Simulation summary

We ran GGA-PBEsol on Sc2Ge2O7 (space group Fd-3m) (-0.8% biaxial strain in the (111) plane) and found that its lattice parameter along the a axis is 9.591 Å, its mass density is 5.228 g/cm^3, its average nearest-neighbor distance is 1.929 Å, its min. Ge–1NN distance is 1.871 Å, its longest Ge–X distance (X = first-shell neighbor) is 1.892 Å and its relative change in the (111) interplanar spacing is 0.647 %.

We ran GGA-PBE on Ru$_{2}$LaNaO$_{6}$ (space group P4/mmm) and found that its lattice parameter along the a axis is 3.972 Å, its unit-cell edge length c is 7.727 Å, its mass density is 6.268 g/cm^3 and its average nearest-neighbor distance is 2.105 Å.